DFT results

compound	symmetry	functional	remark	net spin moment [μB/atom]
ordered Hf0.5Zr0.5Tc	Fm-3m	DFT-r2SCAN	-	0.00
PtCaGe	Pnma	DFT-r2SCAN	-	0.00
AlSbO3	P21/c	DFT-HSE06	-	0.00
Zr3SnO8	I-42m	r2SCAN+rVV10	-	0.00
Suzuki-type MgLi6Br8	-	DFT-r2SCAN	-	0.00
NdPd4As2	P42/mnm	DFT-r2SCAN	4f moments left out	0.00
Al2CrMoB2	Amm2	DFT-r2SCAN	-	0.00
NbTe4Br	P-1	DFT-HSE06	-	0.00
WBi6O12	R-3	DFT-r2SCAN	-	0.00
MgMo2O7	P2/c	r2SCAN+U	-	0.00
RuAs2O6	P4_2/mnm	DFT-r2SCAN	the magnetic order is undecided	0.00
K2Ca4Si8O21	P-1	DFT-r2SCAN	-	0.00
ScNdSb	I4/mmm	DFT-r2SCAN	4f moments left out	0.00
Sm2Cr2Fe15	R-3m	DFT-r2SCAN	4f moments left out	1.90
Y6P5	C2/m	r2SCAN+rVV10	-	0.00
NiYF5	C2/c	r2SCAN+U	-	0.00